Calculated properties

When the tetragonal Fe4Be3Si(111) surface [No. 140] is calculated with PBEsol, the WF is 4.70 eV.

When the orthorhombic NbV2S(010) surface [No. 63] is calculated with r2SCAN, the WF is 4.35 eV.

When the (112) surface of MoMn2C [Cmcm] (no spin) is calculated with PBEsol, the WF is 4.71 eV.

When the orthorhombic Cu3Sn(111) surface [No. 51] is calculated with PBEsol, the WF is 4.33 eV.